Simulation summary

Task: estimate the r2SCAN+U result for orthorhombic BaFeO4 [#62].
Answer: separation of the two highest valence bands in the VBM spin channel 0.00 eV

Q: What does r²SCAN give for orthorhombic AgPdO2 [#53]?
A: The separation of the two highest valence bands in the VBM spin channel is 0.00 eV.

Q: What does r2SCAN+rVV10 give for salesite Cu(IO3)(OH)?
A: The separation of the two highest valence bands in the VBM spin channel is 0.00 eV.

Task: estimate the r2SCAN+U result for triclinic EuFeP2O7 [#2].
Answer: separation of the two highest valence bands in the VBM spin channel 0.00 eV

Task: estimate the r²SCAN result for monoclinic Ag2SnF8 [#12].
Answer: separation of the two highest valence bands in the VBM spin channel 0.01 eV

Task: estimate the r2SCAN+rVV10 result for monoclinic Na2MnHf2Te6 [#12].
Answer: separation of the two highest valence bands in the VBM spin channel 0.00 eV

Q: What does r2SCAN+U+rVV10 give for triclinic Tl2PbVCl6 [#2]?
A: The separation of the two highest valence bands in the VBM spin channel is 0.00 eV.

Task: estimate the r²SCAN result for tetragonal FrCuF3 [#127].
Answer: separation of the two highest valence bands in the VBM spin channel 0.15 eV

Q: What does r2SCAN+rVV10 give for hexagonal CsGdSeS [#186]?
A: The separation of the two highest valence bands in the VBM spin channel is 0.00 eV.

Q: What does r²SCAN give for Li3Y3MnS8 [R-3m]?
A: The separation of the two highest valence bands in the VBM spin channel is 0.00 eV.

Task: estimate the r2SCAN+U result for NaMgMoF6 [P-31c].
Answer: separation of the two highest valence bands in the VBM spin channel 0.00 eV and energy distance to the opposite-spin VBM 2.89 eV

Task: estimate the r2SCAN+rVV10 result for Tl2PuBrCl4 [R-3m].
Answer: separation of the two highest valence bands in the VBM spin channel 0.00 eV

Q: What does r2SCAN+rVV10 give for triclinic C24H18Cl4Mn2N12 [#2]?
A: The separation of the two highest valence bands in the VBM spin channel is 0.00 eV.

Q: What does r2SCAN+U+rVV10 give for monoclinic TlCoIrCl6 [#5]?
A: The separation of the two highest valence bands in the VBM spin channel is 0.02 eV.

Q: What does r2SCAN+U give for NiMnP2O7 [C2]?
A: The separation of the two highest valence bands in the VBM spin channel is 0.59 eV.

Task: estimate the r2SCAN+rVV10 result for monoclinic C14H10MnN6Ni [#12].
Answer: separation of the two highest valence bands in the VBM spin channel 0.29 eV